Computed values

compound & space group & method & result \\
\hline
GaLa$_2$NY & P4/mmm & r²SCAN & reflectance at a wavelength of 450 nm 46 %; reflectance at a wavelength of 550 nm 53 %; reflectance at a wavelength of 633 nm 54 %; reflectance at a wavelength of 650 nm 55 % \\
Ca$_2$IrRh$_3$ & P6$_3$/mmc & r²SCAN & spectral width of the indefinite-permittivity range 0.00 eV; ⟨ε$_2$^inter⟩ (800–2500 nm) 43 \\
BaBi$_6$O$_{20}$P$_4$ & P-1 & HSE06 & calculated bandgap energy 4.88 eV \\
Cl$_7$Cs$_3$Cu$_2$ & Ccce & r2SCAN+U+rVV10 & average Bader volume per Cs atom 36.0 Å³; average Bader volume per Cu atom 11.3 Å³; average Bader volume per Cl atom 29.0 Å³ \\